## hexagonal Ti<sub>2</sub>AlC (P6<sub>3</sub>/mmc, No. 194), MAX phase, uniaxial tension along [10-10], all other stress components relaxed
r2SCAN results
remark: past the first instability in r2SCAN
strain energy (at 15% tensile strain): 217.8 meV/atom
strain energy (at 17.5% tensile strain): 278.3 meV/atom
strain energy (at 20% tensile strain): 340.0 meV/atom
strain energy (at 22.5% tensile strain): 400.8 meV/atom
strain energy (at 25% tensile strain): 458.8 meV/atom

## cubic Co (Fm-3m, No. 225), under uniaxial tension along [111], all other stress components relaxed
PBEsol results
remark: past the first instability in PBEsol
strain energy (at 12.5% tensile strain): 154.8 meV/atom
strain energy (at 15% tensile strain): 209.9 meV/atom
strain energy (at 17.5% tensile strain): 269.0 meV/atom
strain energy (at 20% tensile strain): 330.5 meV/atom
strain energy (at 22.5% tensile strain): 393.3 meV/atom
strain energy (at 25% tensile strain): 456.6 meV/atom

## BaZrO3 (Pm-3m), cubic perovskite structure, in tension along [111], other stresses relaxed
r2SCAN results
remark: past the first instability in r2SCAN
strain energy (at 52.5% tensile strain): 1624.2 meV/atom
strain energy (at 55% tensile strain): 1735.4 meV/atom
strain energy (at 57.5% tensile strain): 1845.0 meV/atom

## tetragonal VAl<sub>3</sub> (I4/mmm, No. 139), D0₂₂, (001)[010] shear, other stress components relaxed
r2SCAN results
strain energy (at 21% shear strain): 197.5 meV/atom

## Mo (Im-3m, No. 229), ordered alloy with Os substituting for 1 of 16 Mo atoms, neutral Mo<sub>15</sub>Os supercell, space group Pm-3m, uniaxial tension along [100], transverse stresses relaxed
r2SCAN results
strain energy (at 12.5% tensile strain): 211.9 meV/atom
strain energy (at 13.8% tensile strain): 243.6 meV/atom
strain energy (at 15% tensile strain): 273.5 meV/atom

## NiGe (Pnma), MnP-type structure, axes b < a < c, in shear on (010) along [001], other stresses relaxed
r2SCAN results
strain energy (at 1.4% shear strain): 0.7 meV/atom
strain energy (at 3.5% shear strain): 4.1 meV/atom
strain energy (at 7% shear strain): 14.8 meV/atom
strain energy (at 8.8% shear strain): 21.7 meV/atom
strain energy (at 9.2% shear strain): 23.5 meV/atom
strain energy (at 9.6% shear strain): 25.2 meV/atom

## W (Im-3m), ordered alloy with Rh on 1 of 16 W sites, neutral W15Rh cell of symmetry Pm-3m, in tension along [100], other stresses relaxed
r2SCAN results
strain energy (at 13.9% tensile strain): 229.0 meV/atom
strain energy (at 15% tensile strain): 254.9 meV/atom
strain energy (at 16.2% tensile strain): 282.9 meV/atom
strain energy (at 17.5% tensile strain): 309.4 meV/atom

## tetragonal SiO<sub>2</sub> (P4<sub>1</sub>2<sub>1</sub>2, No. 92), low cristobalite, [110] uniaxial tensile loading, transverse and shear stresses relaxed
r2SCAN results
remark: past the first instability in r2SCAN
strain energy (at 14.7% tensile strain): 60.6 meV/atom

## cubic Y<sub>2</sub>O<sub>3</sub> (Ia-3, No. 206), bixbyite-type, (011)[100] shear, remaining stresses relaxed
r2SCAN results
strain energy (at 21% shear strain): 148.9 meV/atom
strain energy (at 22.8% shear strain): 174.9 meV/atom
strain energy (at 24.5% shear strain): 203.4 meV/atom

## cubic InAs (F-43m, No. 216), under (110)[1-10] shear, all other stress components relaxed
r2SCAN results
strain energy (at 1.4% shear strain): 0.3 meV/atom
strain energy (at 3.5% shear strain): 2.0 meV/atom
strain energy (at 7% shear strain): 8.1 meV/atom
strain energy (at 10.5% shear strain): 18.1 meV/atom
strain energy (at 14% shear strain): 31.7 meV/atom
strain energy (at 17.5% shear strain): 48.8 meV/atom

## cubic ZnTe (F-43m, No. 216), under (111)[11-2] shear, all other stress components relaxed
r2SCAN results
strain energy (at 42% shear strain): 188.7 meV/atom
strain energy (at 45.5% shear strain): 212.6 meV/atom
strain energy (at 49% shear strain): 237.3 meV/atom
strain energy (at 52.5% shear strain): 262.6 meV/atom
strain energy (at 56% shear strain): 287.7 meV/atom
strain energy (at 57.8% shear strain): 299.3 meV/atom

## Ru (P6<sub>3</sub>/mmc, No. 194), ordered alloy with Mo substituting for 1 of 16 Ru atoms, neutral Ru<sub>15</sub>Mo supercell, space group P-6m2, uniaxial tension along [0001], all other stress components relaxed
r2SCAN results
strain energy (at 1% tensile strain): 2.4 meV/atom
strain energy (at 2.5% tensile strain): 14.7 meV/atom
strain energy (at 5% tensile strain): 56.1 meV/atom
strain energy (at 7.5% tensile strain): 119.6 meV/atom
strain energy (at 8.8% tensile strain): 158.3 meV/atom
strain energy (at 10% tensile strain): 200.8 meV/atom